DFT results

crystal  case  method  remark  result
amorphous InGaZnO4 surface with an OH density of 6.9 nm⁻²  reaction HfCl4 → HfCl3* + Cl* at a full inhibitor layer of (dimethylamino)trimethylsilane (bound by SiMe3(NMe2) + H* → SiC3H9* + C2H7N; 3.4 per nm²), less one molecule per cell,, 1.16 nm² cell, gas at 10 Pa  transition-state theory on HSE06-D3(BJ)//r2SCAN+rVV10  not checked against measurements; from a constrained structure, not a true saddle; one patch of a glass that a learned potential made; the slab has a lower form; the top may be a constrained point on the way into the layer; with estimated vibrations  Arrhenius activation energy for reaction from the adsorbed state (250 °C) 0.11 eV; log10(k/s⁻¹) from the adsorbed state at 250 °C 11.1; common logarithm of the rate coefficient for the reverse process (per second) at 250 °C -2.0; log10 of the forward rate per site in s⁻¹ at 250 °C, ignoring the reverse reaction 3.7
amorphous Ta2O5 surface with an OH density of 4.7 nm⁻²  reaction [C6H6N]* + Ru(tmm)(CO)3 → [C6H6N]Ru(tmm)(CO)2* + CO (Ru(tmm)(CO)3 = tricarbonyl(trimethylenemethane)ruthenium) at a full inhibitor layer of aniline (bound by aniline + OH* → C6H6N* + H2O; 3.9 per nm²), 1.27 nm² cell, gas at 10 Pa  transition-state theory on rev-vdW-DF2//r2SCAN+rVV10  not checked against measurements; one patch of a glass that a learned potential made; the slab has a lower form; with estimated vibrations  Arrhenius activation energy for reaction from the adsorbed state (250 °C) 2.57 eV; log10(k/s⁻¹) from the adsorbed state at 250 °C -12.0; common logarithm of the rate coefficient for the reverse process (per second) at 250 °C 12.2; base-10 logarithm of the reactive sticking coefficient, 250 °C -26.2
amorphous SiO2 surface with an OH density of 4.1 nm⁻²  reaction O-H* + HfCl4 → O-HfCl3* + HCl at a full inhibitor layer of pivalic acid (bound by tBuCOOH + OH* → C5H9O2* + H2O; 2.8 per nm²), less one molecule per cell,, 1.45 nm² cell, gas at 10 Pa  transition-state theory on HSE06-D3(BJ)//r2SCAN+rVV10  not checked against measurements; one patch of a glass that a learned potential made; the slab has a lower form; with estimated vibrations  Arrhenius activation energy for reaction from the adsorbed state (250 °C) 0.66 eV; log10(k/s⁻¹) from the adsorbed state at 250 °C 6.8; common logarithm of the rate coefficient for the reverse process (per second) at 250 °C 9.7; Ea for desorption of the gaseous product (Arrhenius, 250 °C) 0.32 eV; log10 of the rate coefficient for desorption of the gaseous product in s⁻¹ at 250 °C 12.5; base-10 logarithm of the reactive sticking coefficient, 250 °C 0.0
amorphous Si2N2O with 1.7 NH2, 3.4 OH and 3.4 NH per nm²  reaction NH2* + BuSH → SBu* + NH3 (BuSH = butanethiol), 1.18 nm² cell, gas at 10 Pa  transition-state theory on ωB97M-V//r2SCAN+rVV10  r2SCAN+rVV10 missed its lab check on sticking probabilities; its edge-sharing tetrahedra may be unusually reactive; one patch of a glass that a learned potential made; the slab has a lower form  Arrhenius activation energy for reaction from the adsorbed state (250 °C) 1.21 eV; log10(k/s⁻¹) from the adsorbed state at 250 °C -0.2; common logarithm of the rate coefficient for the reverse process (per second) at 250 °C 3.3; base-10 logarithm of the reactive sticking coefficient, 250 °C -11.3
bare W(110)  reaction MoCl5 → MoCl4* + Cl* at a full inhibitor layer of tris(dimethylamino)(methyl)silane (bound by SiMe(NMe2)3 → SiC5H15N2* + C2H6N*; 1.3 per nm²), 1.48 nm² cell, gas at 10 Pa  transition-state theory on optB88-vdW//r2SCAN+rVV10  not checked against measurements; the inhibitors move aside, over an unknown barrier; with estimated vibrations  Arrhenius activation energy for reaction from the adsorbed state (400 °C) 0.30 eV; log10(k/s⁻¹) from the adsorbed state at 400 °C 11.0; common logarithm of the rate coefficient for the reverse process (per second) at 400 °C 12.0; log10 of the forward rate per site in s⁻¹ at 400 °C, ignoring the reverse reaction 4.1
amorphous TiO2 surface with an OH density of 4.1 nm⁻²  reaction [C4H9S]* + Ru(EtCp)2 → EtCp* + [C4H9S]Ru(EtCp) (Ru(EtCp)2 = bis(ethylcyclopentadienyl)ruthenium) at a full inhibitor layer of butanethiol (bound by BuSH + OH* → C4H9S* + H2O; 2.7 per nm²), less one molecule per cell,, 1.46 nm² cell, gas at 10 Pa  transition-state theory on rev-vdW-DF2//r2SCAN+rVV10  not checked against measurements; a higher saddle may lie on the way; from a constrained structure, not a true saddle; one patch of a glass that a learned potential made; the constraint may raise the top; the products lie above the transition state; with estimated vibrations  Arrhenius activation energy for reaction from the adsorbed state (250 °C) 2.08 eV; log10(k/s⁻¹) from the adsorbed state at 250 °C -7.4; base-10 logarithm of the reactive sticking coefficient, 250 °C -19.6
Ru(0001), with a quarter layer of O in hcp hollows (2×2)  reaction Ru(dmbd)(CO)3 → Ru(dmbd)(CO)2* + CO* (Ru(dmbd)(CO)3 = tricarbonyl(2,3-dimethylbutadiene)ruthenium), 1.01 nm² cell, gas at 10 Pa  transition-state theory on rev-vdW-DF2//r2SCAN+rVV10  this method missed its lab check on sticking probabilities  Arrhenius activation energy for reaction from the adsorbed state (250 °C) 0.37 eV; log10(k/s⁻¹) from the adsorbed state at 250 °C 9.5; common logarithm of the rate coefficient for the reverse process (per second) at 250 °C 7.7; log10 of the forward rate per site in s⁻¹ at 250 °C, ignoring the reverse reaction 4.1
amorphous Si3N4 with 4.3 NH2 and 4.3 NH per 100 Å² of surface  reaction N-H* + Hf(NMe2)4 → N-Hf(NMe2)3* + HNMe2 (Hf(NMe2)4 = tetrakis(dimethylamido)hafnium) at a full inhibitor layer of hexafluoroacetylacetone (enol) (bound by Hhfac + NH2* → C5HO2F6* + NH3; 1.7 per nm²), less one molecule per cell,, 1.16 nm² cell, gas at 10 Pa  transition-state theory on optB88-vdW//r2SCAN+rVV10  not checked against measurements; its edge-sharing tetrahedra may be unusually reactive; one patch of a glass that a learned potential made; the slab has a lower form; with estimated vibrations  Arrhenius activation energy for reaction from the adsorbed state (250 °C) 0.52 eV; log10(k/s⁻¹) from the adsorbed state at 250 °C 5.7; common logarithm of the rate coefficient for the reverse process (per second) at 250 °C 8.4; base-10 logarithm of the reactive sticking coefficient, 250 °C -1.7
amorphous Al2O3 surface with an OH density of 7.2 nm⁻²  reaction O-H* + Ru(PhEt)(Et-chd) → O-Ru(PhEt)(Et-chd·H)* (Ru(PhEt)(Et-chd) = (1-ethyl-1,4-cyclohexadiene)(ethylbenzene)ruthenium), 1.11 nm² cell, gas at 10 Pa  transition-state theory on rev-vdW-DF2//r2SCAN+rVV10  this method missed its lab check on sticking probabilities; a lower path may exist; crowded by its periodic images; one patch of a glass that a learned potential made; the slab has a lower form  Arrhenius activation energy for reaction from the adsorbed state (250 °C) 1.51 eV; log10(k/s⁻¹) from the adsorbed state at 250 °C -2.3; common logarithm of the rate coefficient for the reverse process (per second) at 250 °C 8.2; log10 of the forward rate per site in s⁻¹ at 250 °C, ignoring the reverse reaction -7.7
Cu native-oxide surrogate, Cu2O(100) with 5.6 bridging OH per square nanometer  reaction Ru(EtCp)2 → C14H17Ru* + H* (by C-H scission, and then H2O leaves to the gas; Ru(EtCp)2 = bis(ethylcyclopentadienyl)ruthenium) at a full inhibitor layer of (dimethylamino)trimethylsilane (bound by SiMe3(NMe2) + H* → SiC3H9* + C2H7N; 2.8 per nm²), less one molecule per cell,, 1.43 nm² cell, gas at 10 Pa  transition-state theory on optB88-vdW//r2SCAN+rVV10  not checked against measurements; from a constrained structure, not a true saddle; the highest top is that of the by-product's leaving; the true top may be higher; with estimated vibrations  Arrhenius activation energy for reaction from the adsorbed state (250 °C) 1.67 eV; log10(k/s⁻¹) from the adsorbed state at 250 °C -3.1; base-10 logarithm of the reactive sticking coefficient, 250 °C -12.1
clean (100) surface of TiN  reaction Ru(PhEt)(Et-chd) → Ru(PhEt)* + Et-chd* (Ru(PhEt)(Et-chd) = (1-ethyl-1,4-cyclohexadiene)(ethylbenzene)ruthenium) at a full inhibitor layer of bis(dimethylamino)dimethylsilane (bound by SiMe2(NMe2)2 → SiC4H12N* + C2H6N*; 1.1 per nm²), less one molecule per cell,, 1.78 nm² cell, gas at 10 Pa  transition-state theory on optB88-vdW//r2SCAN+rVV10  not checked against measurements; from a constrained structure, not a true saddle; its electronic state is in doubt; with estimated vibrations  Arrhenius activation energy for reaction from the adsorbed state (250 °C) 0.70 eV; log10(k/s⁻¹) from the adsorbed state at 250 °C 6.4; common logarithm of the rate coefficient for the reverse process (per second) at 250 °C -3.0; base-10 logarithm of the reactive sticking coefficient, 250 °C -0.1
amorphous HfO2 surface with an OH density of 6.7 nm⁻²  reaction O-H* + Hf(MeCp)2Me2 → O-Hf(MeCp)2Me* + CH4 (Hf(MeCp)2Me2 = dimethylbis(methylcyclopentadienyl)hafnium), 1.19 nm² cell, gas at 10 Pa  transition-state theory on ωB97M-V//r2SCAN+rVV10  r2SCAN+rVV10 missed its lab check on sticking probabilities; a higher saddle may lie on the way; an approximate top, which may be no true saddle; crowded by its periodic images; one patch of a glass that a learned potential made  Arrhenius activation energy for reaction from the adsorbed state (250 °C) 1.06 eV; log10(k/s⁻¹) from the adsorbed state at 250 °C 0.8
bare Cu(111)  reaction HfCl4 → HfCl3* + Cl*, 0.88 nm² cell, gas at 10 Pa  transition-state theory on r2SCAN+rVV10  this method missed its lab check on sticking probabilities  Arrhenius activation energy for reaction from the adsorbed state (250 °C) 0.13 eV; log10 of the forward prefactor in s⁻¹ at 250 °C, with the adsorbed state as the initial state 12.8; log10(k/s⁻¹) from the adsorbed state at 250 °C 11.6; common logarithm of the rate coefficient for the reverse process (per second) at 250 °C 11.4; log10 of the forward rate per site in s⁻¹ at 250 °C, ignoring the reverse reaction 4.1
m-ZrO2(-111) hydroxylated with 4.5 bridging OH nm⁻²  reaction C2H3O2* + H2 → AcOH + H* at a full inhibitor layer of acetic acid (bound by AcOH + OH* → C2H3O2* + H2O; 4.5 per nm²), 1.33 nm² cell, gas at 10 Pa  transition-state theory on r2SCAN+rVV10  this method missed its lab check on layers' densities and losses; an unconfirmed saddle; with estimated vibrations  Arrhenius activation energy for reaction from the adsorbed state (250 °C) 1.12 eV; log10 of the forward prefactor in s⁻¹ at 250 °C, with the adsorbed state as the initial state 12.9; log10(k/s⁻¹) from the adsorbed state at 250 °C 2.1; base-10 logarithm of the reactive sticking coefficient, 250 °C -20.2
clean (110) surface of molybdenum  reaction MoO2Cl2 → MoO2Cl* + Cl* at a full inhibitor layer of ethanethiol (bound by EtSH → C2H5S* + ½ H2; 5.9 per nm²), less one molecule per cell,, 1.54 nm² cell, gas at 10 Pa  transition-state theory on rev-vdW-DF2//r2SCAN+rVV10  not checked against measurements; from a constrained structure, not a true saddle; the adsorbed precursor is ionized, so this holds only at about one per cell; the rate leaves out the wait in a deeper state, so may be far too fast; the top may be a constrained point on the way into the layer; with estimated vibrations  Arrhenius activation energy for reaction from the adsorbed state (400 °C) 0.13 eV; log10(k/s⁻¹) from the adsorbed state at 400 °C 11.2
amorphous WO3 with 4.1 OH per nm² (a model of tungsten's native oxide)  reaction OH* + H2 → H* + H2O, 1.46 nm² cell, gas at 10 Pa  transition-state theory on ωB97M-V//r2SCAN+rVV10  r2SCAN+rVV10 missed its lab check on barriers; an upper limit; from a constrained structure, not a true saddle; one patch of a glass that a learned potential made; with estimated vibrations  Arrhenius activation energy for reaction from the adsorbed state (250 °C) 1.81 eV; log10(k/s⁻¹) from the adsorbed state at 250 °C -5.2; base-10 logarithm of the reactive sticking coefficient, 250 °C -18.4
clean (0001) surface of cobalt  reaction MoCp2H2 → MoH(C5H5)2* + H* (MoCp2H2 = bis(cyclopentadienyl)dihydridomolybdenum), 0.84 nm² cell, gas at 10 Pa  transition-state theory on optB88-vdW//r2SCAN+rVV10  r2SCAN+rVV10 missed its lab check on sticking probabilities; crowded by its periodic images; the adsorbed molecule has a nearly broken bond  Arrhenius activation energy for reaction from the adsorbed state (250 °C) 0.41 eV; log10(k/s⁻¹) from the adsorbed state at 250 °C 8.9
clean (111) surface of platinum  reaction HfCl4 → HfCl3* + Cl* at a full inhibitor layer of trimethoxy(propyl)silane (bound by Si(nPr)(OMe)3 → SiC6H15O3* + ½ H2; 1.8 per nm²), 1.67 nm² cell, gas at 10 Pa  transition-state theory on optB88-vdW//r2SCAN+rVV10  not checked against measurements; from a constrained structure, not a true saddle; the top may be a constrained point on the way into the layer; with estimated vibrations  Arrhenius activation energy for reaction from the adsorbed state (250 °C) 0.74 eV; log10(k/s⁻¹) from the adsorbed state at 250 °C 6.3; common logarithm of the rate coefficient for the reverse process (per second) at 250 °C 9.8; log10 of the forward rate per site in s⁻¹ at 250 °C, ignoring the reverse reaction 4.1